r2SCAN meta-GGA run on La₈Zr₅Tc₃O₂₈ (R3̄m) finished: largest atomic moment = 1.74 μB, magnetisation = 0.00 T, lead of parallel spins over the best other order = -38 meV per magnetic atom
HSE06 hybrid DFT run on Sr4Fe6PoO12Te (I4mm) finished: calculated band gap = 2.16 eV
HSE06 hybrid DFT run on BaMgTe₂ (Fdd2) finished: calculated band gap = 2.73 eV
DFT (PBEsol) run on LuFeAl₂ (Cmcm) finished: volume = 16.6 Å³/atom